Calculated properties

Within r2SCAN, an O atom (bonded to 1 Ga and 2 Zn; 3.81 Å from the defect) at an O vacancy (charge 0; the missing O was bonded to 2 In and 1 Zn; nearest metals In at 1.7 Å, In at 2.0 Å, Zn at 2.6 Å, Ga at 3.4 Å and Ga at 3.7 Å) in InGaZnO<sub>4</sub> in the amorphous state (remark: not checked against measurements; a learned potential made the glass; with the core hole its sign may differ) is found to have an initial-state O 1s binding energy relative to the average for oxygen in the defect-free film of 0.58 eV and an initial-state O 1s core-level binding energy shift relative to the same atom in the defect-free structure of 0.34 eV.